DFT results

According to PBEsol, tetragonal MoTi₄N₅ (I4/mmm) (in the unit cell of HfTi₄N₅) has a density of states within about 0.2 eV of the Fermi level of 0.459 states/eV per atom, a shear modulus (Hill average) of 151.3 GPa, a Young's modulus (Hill average) of 380.5 GPa, an elastic constant C11 of 477.5 GPa, an elastic constant C12 of 199.8 GPa and an elastic constant C13 of 112.7 GPa.
According to PBEsol, monoclinic La₄SbP₂Se (P2/m) (in the unit cell of La₄AsP₂Se) has a density of states within about 0.2 eV of the Fermi level of 0.305 states/eV per atom.
At the r2SCAN level, Ba2CoPO6 (Fm-3m) (on the lattice of Sr2CoPO6) (remark: doubtful: the run may have ended in a false, metastable or unconverged electronic or spin state) shows a density of states within about 0.2 eV of the Fermi level of 0.393 states/eV per atom.
At the HSE12s+SOC level, LuIrAl (P-62m) shows a density of states within about 0.2 eV of the Fermi level of 0.524 states/eV per atom.